We ran LAK on r2SCAN geometries on a Zn atom (bonded to 3 O and 2 H; to 4 O without the defect; 1.83 Å from the defect) at an O vacancy holding two H (charge 0; as two H on metals; the missing O was bonded to 2 Ga and 1 Zn; nearest metals Zn at 1.8 Å, Ga at 2.0 Å, Ga at 2.2 Å, In at 3.6 Å and Zn at 3.7 Å) in non-crystalline InGaZnO₄ formed by cooling at 270 kelvin per picosecond (remark: such values missed their lab check; a learned potential made the glass; includes a lasting rearrangement of the glass) and found that its C_Q(⁶⁷Zn) is -28.0 MHz.